{"compound": "tetragonal Mn3FeAl4", "space_group": "P4/mmm, tetragonal", "method": "DFT-r2SCAN", "largest atomic moment [μB]": 3.26, "magnetisation [T]": 0.09, "size of the spin polarisation at Fermi level [%]": 17, "lead of parallel spins over the best other order [meV per magnetic atom]": -32}
{"compound": "Zr2RuGa3", "space_group": "P63/mmc", "method": "DFT-r2SCAN", "largest atomic moment [μB]": 0.24, "magnetisation [T]": 0.09, "size of the spin polarisation at Fermi level [%]": 53, "lead of parallel spins over the best other order [meV per magnetic atom]": 8}